When O-site F paired with Hf-site In in monoclinic hafnium oxide in P21/c, #14 (charge state +1, total spin 1/2, O site with CN = 3 (avg. O–Hf 2.08 Å), point group ≈ C1) is calculated with DD-PBE0 on HSE06 geometries, the combined contribution of all fluorine atoms to the net spin magnetisation is 0.00 electrons, the combined contribution of all hafnium atoms to the net spin magnetisation is -0.03 electrons, the combined contribution of all indium atoms to the net spin magnetisation is 0.00 electrons and the combined contribution of all oxygen atoms to the net spin magnetisation is 1.03 electrons.